DFT results

compound  space group  case  functional  result
LiNiP<sub>2</sub>O<sub>7</sub>  C2, #5  neutral vacant O site (Va<sub>O</sub>) (site 3 of 4), supercell of 33 atoms  HSE06  net spin moment of the cell 5 μB; largest spin moment on one atom 1.693 μB
CuZn  R-3m, #166  (10-10) surface plane, 6.0 Å thick  PBEsol  mean distance to the nearest neighbour 2.492 Å; distance between the film's outermost nuclei 5.038 Å; shortest distance between two atoms 2.462 Å